HSE06+BSE run on hexagonal La₂O₃ [P-3m1], [0001], [1-100] shear strain component = +3.6% (remark: doubtful) finished: binding energy of the lowest direct exciton = 0.477 eV, refractive index at 589 nm with excitons = 2.201; vs experiment: unstrained La2O3 (P-3m1): refractive index = 2.03 (at 589 nm)
HSE06+BSE run on CsHgGaF6 [P312] finished: binding energy of the lowest direct exciton = 2.066 eV, energy of the lowest bright exciton = 3.791 eV, refractive index at 589 nm with excitons = 1.569
HSE06+BSE run on C₇H₆N₂ [P2₁] finished: binding energy of the lowest direct exciton = 1.385 eV, energy of the lowest bright exciton = 3.133 eV, refractive index at 589 nm with excitons = 1.942
HSE06+BSE run on Si₂H₂Cl₄ [P2₁/c], uniaxially strained by +0.5% along [001] finished: binding energy of the lowest direct exciton = 1.711 eV, energy of the lowest bright exciton = 4.128 eV, refractive index at 589 nm with excitons = 1.832
HSE06+BSE run on MgGeO₃ [P2₁/m], uniaxially strained by +1.5% along [010] finished: binding energy of the lowest direct exciton = 0.738 eV, energy of the lowest bright exciton = 4.498 eV, refractive index at 589 nm with excitons = 1.811; vs experiment: unstrained MgGeO3 (phase not stated): refractive index = 1.741 (at 589 nm, least principal value)
HSE06+BSE run on LaNbO4 [I41/a] (remark: doubtful) finished: binding energy of the lowest direct exciton = 0.903 eV, energy of the lowest bright exciton = 5.167 eV, refractive index at 589 nm with excitons = 2.164; vs experiment: LaNbO4 (fergusonite, C2/c): refractive index = 2.077 (single crystal, least principal value)
HSE06+BSE run on LiCN [Pnma] finished: binding energy of the lowest direct exciton = 3.450 eV, energy of the lowest bright exciton = 3.956 eV, refractive index at 589 nm with excitons = 1.516
G0W0+BSE run on Ge₂H₁₂B₂N₂ [P2₁/c] finished: binding energy of the lowest direct exciton = 0.905 eV, refractive index at 589 nm with excitons = 1.782